Simulation summary

Formula	Symmetry	Case	Method	Result
HfP2S6	Fdd2	substitutional O impurity at the S site, Wyckoff site 16b, x = 0.01, y = 0.27, z = 0.33, growth conditions minimizing the defect formation energy	r2SCAN+rVV10 with HSE06 band edges	ΔEf(q = 0) with the Fermi energy at the VBM 0.29 eV; ΔEf(q = -2) with the Fermi energy at the VBM 6.89 eV
2H-AgCoO2	P6_3/mmc	Ag vacancy, at the chemical potential limit most favorable to the defect	r2SCAN with HSE06 band edges	ΔEf(q = 0) with the Fermi energy at the VBM 0.94 eV; ΔEf(q = -1) with the Fermi energy at the VBM 2.26 eV
GePdS3	C2/m	substitutional Sb impurity at the Ge site, at the chemical potential limit most favorable to the defect	r2SCAN+rVV10 with HSE06 band edges	ΔEf(q = +1) with the Fermi energy at the VBM -0.04 eV; ΔEf(q = 0) with the Fermi energy at the VBM 1.24 eV; ΔEf(q = -1) with the Fermi energy at the VBM 2.95 eV
ordered AgGa0.5Al0.5Se2	I-4	Se vacancy, at the chemical potential limit most favorable to the defect	r2SCAN+rVV10 with HSE06 band edges	ΔEf(q = +2) with the Fermi energy at the VBM 1.17 eV; ΔEf(q = 0) with the Fermi energy at the VBM 1.97 eV; ΔEf(q = -1) with the Fermi energy at the VBM 3.44 eV; ΔEf(q = -2) with the Fermi energy at the VBM 5.38 eV